{"compound": "Na2Mg2AsP", "space_group": "P4mm", "method": "r²SCAN with spin–orbit coupling", "spin splitting of the valence band [meV]": 0.00, "CB spin splitting [meV]": 0.00, "spin-splitting coefficient α for conduction electrons [eV Å]": 0.05}
{"compound": "O6 P2 Pd1", "space_group": "#15", "method": "r²SCAN with spin–orbit coupling", "spin splitting of the valence band [meV]": 0.00, "k-linear spin-splitting coefficient of the valence band [eV Å]": 0.00, "CB spin splitting [meV]": 0.00, "spin-splitting coefficient α for conduction electrons [eV Å]": 0.00}
{"compound": "N2S3O", "space_group": "Cc", "method": "r²SCAN with spin–orbit coupling", "spin splitting of the valence band [meV]": 8, "k-linear spin-splitting coefficient of the valence band [eV Å]": 0.06, "CB spin splitting [meV]": 3}
{"compound": "Bi2 Cu1 Nb1 O6", "space_group": "#14", "method": "r²SCAN with spin–orbit coupling", "spin splitting of the valence band [meV]": 0.00, "k-linear spin-splitting coefficient of the valence band [eV Å]": 0.00, "CB spin splitting [meV]": 0.00, "spin-splitting coefficient α for conduction electrons [eV Å]": 0.00}
{"compound": "F1 O3 Sc1 Te1", "space_group": "#52", "method": "r²SCAN with spin–orbit coupling", "spin splitting of the valence band [meV]": 0.00, "k-linear spin-splitting coefficient of the valence band [eV Å]": 0.00, "CB spin splitting [meV]": 0.00, "spin-splitting coefficient α for conduction electrons [eV Å]": 0.00}
{"compound": "As1 F3 I1 K1", "space_group": "#2", "method": "r²SCAN with spin–orbit coupling", "spin splitting of the valence band [meV]": 0.00, "k-linear spin-splitting coefficient of the valence band [eV Å]": 0.00, "CB spin splitting [meV]": 0.00, "spin-splitting coefficient α for conduction electrons [eV Å]": 0.00}
{"compound": "At1 B12 Fr3 H12", "space_group": "#166", "method": "r²SCAN with spin–orbit coupling", "spin splitting of the valence band [meV]": 0.00, "k-linear spin-splitting coefficient of the valence band [eV Å]": 0.00, "CB spin splitting [meV]": 0.00, "spin-splitting coefficient α for conduction electrons [eV Å]": 0.00}
{"compound": "C10H11BrN3O3Re", "space_group": "P-1", "method": "r²SCAN with spin–orbit coupling", "spin splitting of the valence band [meV]": 0.00, "k-linear spin-splitting coefficient of the valence band [eV Å]": 0.00, "CB spin splitting [meV]": 0.00, "spin-splitting coefficient α for conduction electrons [eV Å]": 0.00}
{"compound": "elpasolite K2LiScF6", "space_group": "Fm-3m", "method": "r²SCAN with spin–orbit coupling", "spin splitting of the valence band [meV]": 0.00, "k-linear spin-splitting coefficient of the valence band [eV Å]": 0.00, "conduction-band spin-orbit splitting ΔSO [eV]": 0.024, "CB spin splitting [meV]": 0.00, "spin-splitting coefficient α for conduction electrons [eV Å]": 0.00}
{"compound": "Al1 P1 S4", "space_group": "#16", "method": "r²SCAN with spin–orbit coupling", "spin splitting of the valence band [meV]": 0.00, "CB spin splitting [meV]": 1}
{"compound": "Cl7 Hg2 Rb3", "space_group": "#139", "method": "r²SCAN with spin–orbit coupling", "spin splitting of the valence band [meV]": 0.00, "k-linear spin-splitting coefficient of the valence band [eV Å]": 0.00, "CB spin splitting [meV]": 0.00, "spin-splitting coefficient α for conduction electrons [eV Å]": 0.00}
{"compound": "Br1 Cs1 O4", "space_group": "#141", "method": "r²SCAN with spin–orbit coupling", "spin splitting of the valence band [meV]": 0.00, "k-linear spin-splitting coefficient of the valence band [eV Å]": 0.00, "CB spin splitting [meV]": 0.00, "spin-splitting coefficient α for conduction electrons [eV Å]": 0.00}
{"compound": "RbCaPS4", "space_group": "P21/m", "method": "r²SCAN with spin–orbit coupling", "spin splitting of the valence band [meV]": 0.00, "k-linear spin-splitting coefficient of the valence band [eV Å]": 0.00, "CB spin splitting [meV]": 0.00, "spin-splitting coefficient α for conduction electrons [eV Å]": 0.00}
{"compound": "Ba2Pb", "space_group": "Pnma", "method": "r²SCAN with spin–orbit coupling", "spin splitting of the valence band [meV]": 0.00, "k-linear spin-splitting coefficient of the valence band [eV Å]": 0.00, "CB spin splitting [meV]": 0.00, "spin-splitting coefficient α for conduction electrons [eV Å]": 0.00}
{"compound": "Rh2 S3", "space_group": "#167", "method": "r²SCAN with spin–orbit coupling", "spin splitting of the valence band [meV]": 0.00, "k-linear spin-splitting coefficient of the valence band [eV Å]": 0.00, "CB spin splitting [meV]": 0.00, "spin-splitting coefficient α for conduction electrons [eV Å]": 0.00}
{"compound": "Ba2 Ge2 Mg1 O7", "space_group": "#113", "method": "r²SCAN with spin–orbit coupling", "spin splitting of the valence band [meV]": 11, "CB spin splitting [meV]": 0.00}
{"compound": "C7H6AgF3N2O2", "space_group": "P-1", "method": "r²SCAN with spin–orbit coupling", "spin splitting of the valence band [meV]": 0.00, "k-linear spin-splitting coefficient of the valence band [eV Å]": 0.00, "CB spin splitting [meV]": 0.00, "spin-splitting coefficient α for conduction electrons [eV Å]": 0.00}
{"compound": "gamma′-GaSe", "space_group": "#166", "method": "r²SCAN with spin–orbit coupling", "spin splitting of the valence band [meV]": 0.00, "k-linear spin-splitting coefficient of the valence band [eV Å]": 0.00, "CB spin splitting [meV]": 0.00, "spin-splitting coefficient α for conduction electrons [eV Å]": 0.00}
{"compound": "As2 Cs2 O6 Sn1", "space_group": "#164", "method": "r²SCAN with spin–orbit coupling", "spin splitting of the valence band [meV]": 0.00, "k-linear spin-splitting coefficient of the valence band [eV Å]": 0.00, "CB spin splitting [meV]": 0.00, "spin-splitting coefficient α for conduction electrons [eV Å]": 0.00}
{"compound": "Hg1 I2 Mg1", "space_group": "#166", "method": "r²SCAN with spin–orbit coupling", "spin splitting of the valence band [meV]": 0.00, "k-linear spin-splitting coefficient of the valence band [eV Å]": 0.00, "CB spin splitting [meV]": 0.00, "spin-splitting coefficient α for conduction electrons [eV Å]": 0.00}
{"compound": "Au5 Cs7 O2", "space_group": "#71", "method": "r²SCAN with spin–orbit coupling", "spin splitting of the valence band [meV]": 0.00, "k-linear spin-splitting coefficient of the valence band [eV Å]": 0.00, "CB spin splitting [meV]": 0.00, "spin-splitting coefficient α for conduction electrons [eV Å]": 0.00}
{"compound": "LaBi2IO8", "space_group": "Cmmm", "method": "r²SCAN with spin–orbit coupling", "spin splitting of the valence band [meV]": 0.00, "k-linear spin-splitting coefficient of the valence band [eV Å]": 0.00, "CB spin splitting [meV]": 0.00, "spin-splitting coefficient α for conduction electrons [eV Å]": 0.00}
{"compound": "Cs1 O8 Ta1 V2", "space_group": "#11", "method": "r²SCAN with spin–orbit coupling", "spin splitting of the valence band [meV]": 0.00, "k-linear spin-splitting coefficient of the valence band [eV Å]": 0.00, "CB spin splitting [meV]": 0.00, "spin-splitting coefficient α for conduction electrons [eV Å]": 0.00}
{"compound": "Sr3ZnNb2O9", "space_group": "P-3m1", "method": "r²SCAN with spin–orbit coupling", "spin splitting of the valence band [meV]": 0.00, "k-linear spin-splitting coefficient of the valence band [eV Å]": 0.00, "CB spin splitting [meV]": 0.00, "spin-splitting coefficient α for conduction electrons [eV Å]": 0.00}